First-principles data

W(CO)6(g) + 18 H2(g) → W(s) + 6 CH4(g) + 6 H2O(g) was studied in ωB97M(2) with measured sublimation enthalpies (remark: the same calculation in ωB97M-V missed its lab check), where its reaction enthalpy at 298 K equals -9.68 eV.
the reaction Ru(acac)2(CO)2(g) + 5 O2(g) → Ru(s) + 4 CO2(g) + 8 CO(g) + 7 H2(g) (acac: acetylacetonate) was studied in ωB97M(2) with measured sublimation enthalpies (remark: the same calculation in ωB97M-V missed its lab check), where its reaction enthalpy at 298 K equals -13.30 eV.
the reaction Cu(P(CH3)3)Cp(g) + 1/6 (CH3)3CNH2(g) → Cu(s) + CpH(g) + P(CH3)3(g) + 1/6 CH3CCH(g) + 1/6 HCN(g) was studied in CCSD(T) with measured sublimation enthalpies, where its reaction enthalpy at 298 K equals 1.02 eV.